optB88-vdW predicts that Sr₈RuIrO₁₂ (R-3) (remark: doubtful: it includes the strain energy of another functional's geometry) has a ΔH_mix relative to Sr₄IrO₆ (R-3c) and Sr₄RuO₆ (R-3c) of -0.159 meV atom⁻¹.